Calculated properties

Crystal; Symmetry; Method; V/N [Å³ per atom]
B4 Mo1 U1; Cmmm, no. 65; PET-OMat-S (machine-learned potential); 10.4